With PET-OMAD-S (machine-learned potential), we obtain for tetragonal AuCu5Ga2 (space group I4/mmm, #139) a formation energy from the elements of -0.10 eV per atom.